DFT results

r²SCAN run on tetragonal Sr3Ru2O7 (103) in I4/mmm, top layer O, then RuO finished: E_vac − E_F = 4.97 eV